Computed values

Formula, Case, Method, Remark, Defect charge state with EF aligned to the electrode Fermi level [e], Bader electron transfer from the defect to the electrode
"O vacancy (V_O) in an MIM stack of monoclinic HfO2(010) with TiN(001) electrodes, 7.5 more O atoms/nm²", "in m-HfO2, 4.6 Å from the outermost atomic plane of the electrode at interface 1, coordinated by 4 Hf, 9.4×10¹³ cm⁻²", LAK, one site in one model; only metastable here, 1, 0.38